Simulation summary

| formula | symmetry | functional | result |
|---|---|---|---|
| NbMn2 | P63/mmc | B3LYP | spin magnetic moment μS on the niobium atom 0.07 μB; spin magnetic moment μS on the manganese atom 3.73 μB |
| C15 NbCr2 | Fd-3m | vdW-DF2 | spin magnetic moment μS on the niobium atom 0.00 μB; spin magnetic moment μS on the chromium atom 0.00 μB |
| A15 Nb3Au | - | HSEsol | spin magnetic moment μS on the niobium atom 0.25 μB |
| C14 Laves phase NbFe2 | P6_3/mmc | r2SCAN+D3 | spin magnetic moment μS on the niobium atom 0.27 μB; spin magnetic moment μS on the iron atom 2.57 μB |
| lacunar spinel GaNb4S8 | - | vdW-DF3-opt2 | spin magnetic moment μS on the niobium atom 0.00 μB |